{"compound": "InGaZnO₄", "space_group": "#10", "system": "(Li_Zn + Fᵢ) complex, Ga and Zn ordered in rows, charge -1, spin 1/2, about C1 symmetry, nucleus: Zn with 5 O at 1.97 to 2.12 Å, 2.12 Å from the atom with the most spin", "method": "PBEsol on HSE06 geometries", "remark": "the isotropic part lacks core polarization", "a_iso(⁶⁷Zn) [MHz]": -15.4, "axial hyperfine parameter b(⁶⁷Zn) (where A∥ = a + 2b) [MHz]": 2.10}
{"compound": "amorphous indium gallium oxide with an atomic In:Ga ratio of 2:1", "system": "In atom (bonded to 6 O; 3.38 Å from the defect) (the higher in coupling of 2 such) at an O vacancy (charge 0; the missing O was bonded to 2 In and 1 Ga; nearest metals In at 1.7 Å, Ga at 1.9 Å, In at 2.4 Å, In at 3.4 Å and In at 3.4 Å)", "method": "HSE06 on r2SCAN geometries", "remark": "such values missed their lab check, which had only other elements; a learned potential made the glass; it may ionize in a larger cell", "¹¹⁵In C_Q [MHz]": 148}